Task: estimate the r2SCAN+rVV10 result for C5H5N adsorbed on clean Al(111) (adsorbed without dissociation, 0.91/nm²) (remark: some Bader basins are ill defined).
Answer: net QTAIM charge of the adsorbate -0.16 e

Task: estimate the ωB97M-V//ωB97X-D3(BJ) result for the gas-phase ligand exchange Ir(acac)(CO)2 + Al(C2H5)3 → Ir(C2H5)(CO)2 + Al(C2H5)2(acac) (acac: acetylacetonate) (remark: not checked against measurements).
Answer: activation enthalpy ΔH‡ at 298 K for the singlet pathway from isolated reactants -20.0 kJ mol⁻¹

Task: estimate the DFT-LDA result for a SrTiO3-based perovskite alloy with 1 Ta on the Ti sublattice and 1 N on the O sublattice per 8 formula units (lowest-energy config. found, stress = 0, SG P1, pseudocubic a ≤ b ≤ c) (remark: not checked against measurements; omits the quantum motion that keeps real SrTiO3 non-polar; includes local shifts around the defects).
Answer: average Ti polar off-centering along a 0.023 angstrom, average polar displacement of Ti along b 0.020 angstrom and avg. Ti polar shift ∥ c 0.039 angstrom

Q: What does r2SCAN meta-GGA give for H_i–C_Si in 4H-SiC (4H polytype, charge 0, Cs symmetry, local vibrational mode: the 5th highest of 5, mostly of atoms other than the defect's H and C, in a phonon gap) (remark: its lab check passed, but had no case like this)?
A: The deuterium isotopic shift Δν in the harmonic approximation (D substituted for the defect H) is -12.0 cm⁻¹, the harmonic isotopic frequency ratio ω_H/ω_D (D substituted for the H atom of the defect) is 1.018, the Δω_harm (¹²C→¹³C at defect C) is -0.7 cm⁻¹ and the ¹²C→¹³C isotope shift of the harmonic frequency for one C atom 1.10 Å from the defect's H is -12.3 cm⁻¹.

Task: estimate the DFT (PBEsol) result for Ni2LaSi [No. 166] (remark: not checked against measurements).
Answer: aa component of the squared intraband plasma frequency, (ħω_p,aa)² 31.2 eV² and ħ²ω_p² (Drude, E ∥ c) 11.5 eV²

Q: What does RPBE//r2SCAN+rVV10 give for the ligand transfer O* + COF2 → O-COF* + F*, which hands F to a top Hf atom (originally bonded to 6 O) on bare m-HfO2(-111) surface (surface area of 1.31 nm² per cell) (remark: not checked against measurements)?
A: The adsorption energy before reaction (negative if bound) is 0.03 eV and the reaction energy from the separated reactants to the product is -1.79 eV.

Q: What does DFT-LDA give for GaN (wurtzite), Y content 16.7% of cation sites ((0001) layer biaxially strained by +3%, one Ga40Y8N48 quasirandom cell, no configurational averaging) (remark: the same calculation in r2SCAN+rVV10 missed its lab check)?
A: The high-frequency dielectric constant perpendicular to the c axis is 6.36 and the ε∞ (E ∥ c) is 6.32.

Task: estimate the HISS result for O-vacancy defect near the interface of an amorphous Al2O3 film on amorphous SiO2 (distance to interface 2 = 0.1 Å, in a-SiO2, nearest neighbors 1 × Al, 1 × Si) (remark: one site in one model; a metastable level in HSE06; a nearby site is lower; a lower state of another sort isn't counted; includes a wider rearrangement of the stack; not converged with the cell's size; the same calculation in HSE06 missed its lab check).
Answer: (+2/+1) charge transition level above the a-Al2O3 VBM 2.55 eV

Q: What does r2SCAN+rVV10 give for polar orthorhombic (Pca21) HfO2 with Mg on 3.12% of the cation sites and compensating vacancies on 1.56% of the O sites (coherent with the (001) plane of the polar phase at +1% biaxial strain, in its own most stable orientation, one SQS supercell (Hf31MgO63)) (remark: not checked against measurements)?
A: The pseudocubic short-axis length is 4.994 angstrom, the length of the middle pseudocubic axis is 5.065 angstrom and the longest cell edge in the pseudocubic setting is 5.275 angstrom.

Task: estimate the r2SCAN meta-GGA result for an O atom (bonded to 1 In, 1 Ga and 1 Zn; 3.07 Å from the defect) at an O vacancy (charge 0; the missing O was bonded to 1 Ga and 3 Zn; nearest metals Ga at 1.5 Å, Zn at 1.5 Å, Zn at 2.6 Å, Zn at 2.7 Å and Ga at 3.6 Å) in InGaZnO4 with an amorphous structure (remark: not checked against measurements; a learned potential made the glass; with the core hole its sign may differ).
Answer: initial-state O 1s core-level binding energy shift relative to the O average in the defect-free film -0.23 eV and initial-state O 1s core-level binding energy shift relative to the same atom in the defect-free structure 0.26 eV

Task: estimate the RPBE-D3//r2SCAN+rVV10 result for ZrCp(NMe2)3 adsorbed on Si(100)-(2×1), with one OH and one H on each dimer, and every OH on the same side of the row (coverage 0.85 per nm², reacted: ZrC11H24N3 (with H from the surface, on O)) (remark: not checked against measurements; other products may be lower).
Answer: energy of reactive adsorption from the gas phase, negative for exothermic adsorption -2.23 eV

Q: What does harmonic transition-state theory on r2SCAN+rVV10//rev-vdW-DF2 give for the reaction Ru(C6H6)(chd)* → Ru(C6H6)* + chd* on Ru(0001) precovered with 7.5 H per nm² (1.59 nm² cell, chd: 1,3-cyclohexadiene) (remark: the same calculation in rev-vdW-DF2 missed its lab check on clean surfaces' barriers; only an estimate, as no saddle converged; may be too fast, as any rise to the separated fragments isn't counted)?
A: The log10 k_f(200 °C) in s⁻¹ is -24.2, the log10 k_f(300 °C) in s⁻¹ is -17.6, the log10 k_f(400 °C) in s⁻¹ is -12.9 and the log10(s_r) at 300 °C, with s_r the reactive sticking coefficient without blocking by the layer is -17.9.

Q: What does ωB97M-V/SMD//B3LYP-D4 give for the third intermediate in the aqueous cleavage of the Hf-O bond of Hf(OH)3-OZr(OH)3 (a cluster model of doped or mixed HfO2) by H2O2 (keeping its O-O bond) (3 further explicit waters, etchant at 1 mol/L, a path on which the metal first binds the new group; at this point: with the bond whole and a new group other than water on the metal)?
A: The WBI of the Hf–O bond to the leaving group is 0.47, the partial charge on the central Hf from IAO population analysis is 1.68 e and the IAO charge on the leaving O is -0.83 e.

Task: estimate the harmonic transition-state theory on rev-vdW-DF2 result for the reaction Ru(chd)(CO)2* → Ru(chd)(CO)* + CO* on Al-terminated RuAl(100) (chd: 1,3-cyclohexadiene) (remark: this method missed its lab check on barriers).
Answer: log10 k_f(200 °C) in s⁻¹ -3.4, log10 k_f(300 °C) in s⁻¹ -0.6, log10 k_f(400 °C) in s⁻¹ 1.4 and base-10 logarithm of the per-site reverse rate constant in s⁻¹ at 300 °C and unit coverages 2.9

Task: estimate the ωB97M-V//ωB97X-D3(BJ) result for the gas-phase dissociative ionization e⁻ + AuCl(PMe3) → Au(PMe3) + Cl⁺ + 2 e⁻ (remark: not checked against measurements).
Answer: thermochemical reaction threshold ΔE(0 K) 17.70 eV

Q: What does r2SCAN meta-GGA give for Cu at the Σ13 (431)[-111] symmetric tilt grain boundary in bcc Mo (substituting for Mo, 0.99 solute atoms per nm²)?
A: The closest Cu-Mo approach is 2.47 angstrom, the net atomic charge of the Cu solute from Bader analysis is -0.59 e and the segregation-induced normal expansion of the grain boundary, relative to the undecorated boundary is -0.05 angstrom.

Task: estimate the transition-state theory on optB88-vdW//r2SCAN+rVV10 result for the reaction O-H* + MoCp2H2 → O-MoH(C5H5)2* + H2 (MoCp2H2 = bis(cyclopentadienyl)dihydridomolybdenum) on OH-terminated amorphous Al2O3 (7.2 OH nm⁻²) (A = 1.11 nm², P = 10 Pa) (remark: r2SCAN+rVV10 missed its lab check on sticking probabilities; one patch of a glass that a learned potential made; the slab has a lower form; with estimated vibrations).
Answer: log10[k(250 °C)/s⁻¹] for the adsorbed precursor state reacting -9.3

Task: estimate the RPBE on rescaled rev-vdW-DF2 geometries result for carbon ingress at the Al/Sc-terminated (111) face of Al3Sc (1.1 C nm⁻², initial state: lowest-energy site ≤ 2.15 Å deep, final state: lowest-energy site 2.15–4.3 Å deep) (remark: not checked against measurements).
Answer: overall activation energy (no ZPE) 1.91 eV

Task: estimate the r2SCAN+rVV10 result for a single Cu adatom at a close-packed step on Cu(100) with In in every other edge site (remark: this method missed its lab check on barriers; the adatom is metastable, as it's lower once it enters or rearranges the surface; it may sink or react before it hops; a lower route may have been missed; the added element's arrangement is assumed).
Answer: step-edge crossing barrier for a downward hop, referenced to the adatom at the upper edge 0.722 eV

Task: estimate the r2SCAN+rVV10 result for anatase TiO2:Y,H (1 Y replacing Ti, 1 interstitial H, 16-formula-unit cell) (lowest-energy configuration found, zero stress, space group Pm) (remark: not checked against measurements).
Answer: min. lattice const. 3.795 angstrom, second-longest unit-cell edge 3.800 angstrom, largest lattice constant 9.721 angstrom, volume per f.u. 35.04 Å^3 and maximum atomic offset with respect to the ideal structure 0.56 angstrom

Q: What does r2SCAN+rVV10 give for one Ir atom on free-standing monolayer 1H-MoS2 with a 21.8° tilt boundary of pentagons and heptagons, with S-S bonds (remark: not checked against measurements; the path didn't fully converge; assumes that the spin changes freely; leaving the opening costs more)?
A: The trans-sheet penetration energy barrier measured from the deepest adsorption or binding site is 2.05 eV.

Task: estimate the binary-encounter-Bethe (BEB) theory on Hartree-Fock orbitals with an ωB97M-V threshold result for gaseous 4-MeC6H4NH2 (name: 4-methylaniline) (remark: not checked against measurements).
Answer: σ_ion (total, electron impact, 8 eV) 0.0816 Å², σ_ion (total, electron impact, 10 eV) 0.743 Å², σ_ion (total, electron impact, 12 eV) 1.57 Å², σ_ion (total, electron impact, 15 eV) 3.11 Å², σ_ion (total, electron impact, 20 eV) 6.60 Å² and σ_ion (total, electron impact, 30 eV) 12.0 Å²

Q: What does r2SCAN+rVV10 give for InMe3 adsorbed on TiN(111), with a full layer of NH in the places of the next N (adsorbed without dissociation, 1.08/nm²) (remark: not checked against measurements; an idealized termination)?
A: The E_ad (negative values indicate attraction to the surface) is -0.74 eV.

Task: estimate the ωB97M-V//ωB97X-D3(BJ) result for the gas-phase electron-impact dissociative ionization SiFCl2Br + e⁻ → Br⁺ + SiFCl2 + 2e⁻ (remark: not checked against measurements).
Answer: thermochemical reaction threshold ΔE(0 K) 15.74 eV

Task: estimate the RPBE on rescaled rev-vdW-DF2 geometries result for Ag_Ti in Al3Ti(110) (Al-terminated, site depth 1.3 Å) (silver relaxes away from the ideal site) (remark: the same calculation in rev-vdW-DF2 missed its lab check on pure metals).
Answer: formation energy of substitutional Ag on the Ti site (referenced to the elemental solids) 1.41 eV and energy of segregation from the corresponding site 4.0 Å deep to this site (negative if favorable) -0.05 eV

Q: What does ωB97M(2)//PBE0-D3(BJ) give for the gas-phase reaction HfCp(NH2)3 → HfCp(NH2)2 + NH2 (remark: not checked against measurements)?
A: The bond dissociation enthalpy, ΔH_298 is 429.6 kJ mol⁻¹.

Task: estimate the r2SCAN+rVV10 result for polar orthorhombic (Pca21) Hf0.5Zr0.5O2 with Fe on 18.8% of the cation sites and compensating vacancies on 4.69% of the O sites (stress-free, one quasi-random Hf13Zr13Fe6O61 cell) (remark: not checked against measurements).
Answer: a-axis lattice parameter 5.204 angstrom, lattice constant b 5.013 angstrom and c-axis lattice constant 5.045 angstrom

Task: estimate the r2SCAN+rVV10 result for lone Pt atom on a substrate-free h-BN monolayer having a single vacancy at an B site (adsorption site, 71-atom periodic sheet).
Answer: HOMO energy relative to the vacuum level on the atom's side -4.36 eV and lowest unoccupied eigenvalue aligned to the electrostatic vacuum potential on the atom's side -3.78 eV

Task: estimate the HSE06 hybrid DFT result for F_i in paratellurite (TeO2) (remark: a lower state may be missing; this method missed its lab check).
Answer: maximum stable charge state 1 e and lowest stable defect charge state -1 e

Task: estimate the harmonic transition-state theory on r2SCAN+rVV10//rev-vdW-DF2 result for dissociation of adsorbed W(CH2) into W* and CH2* on W(110) (remark: the same calculation in rev-vdW-DF2 missed its lab check on barriers).
Answer: log10 k_f(200 °C) in s⁻¹ 10.6, log10 k_f(300 °C) in s⁻¹ 11.0, log10 k_f(400 °C) in s⁻¹ 11.2 and base-10 logarithm of the per-site reverse rate constant in s⁻¹ at 300 °C and unit coverages 7.5

Q: What does LC-ωPBE-D3(BJ)/SMD//B3LYP-D4 give for the Si-H oxidation step for SiGe in aqueous PAA (peracetic acid) modeled with the Si(GeH3)(SiH3)(OH)-H cluster (multistep oxidation in 1 M etchant with 3 extra explicit solvent waters) (remark: this method missed its lab check; the change with temperature is unreliable)?
A: The log10 of the reaction rate per bond in 1/s from the Eyring equation at 80 °C with 1 M etchant is -6.0.

Task: estimate the HSE06-D3(BJ)//r2SCAN+rVV10 result for the ligand transfer F* + SiCl2(CH3)2 → Cl* + SiFCl(CH3)2, which hands Cl to a top Al atom (originally bonded to 5 F) on amorphous AlF3 (1.39 nm² cell) (remark: r2SCAN+rVV10 missed its lab check on barriers; a higher saddle may lie on the way; one site of one small amorphous model; the barrier may be largely the molecule's release from another site).
Answer: E_a from the adsorbed state 1.43 eV, relative energy of the transition state, with the separated reactants as zero 0.31 eV and reverse activation energy from the adsorbed products 0.84 eV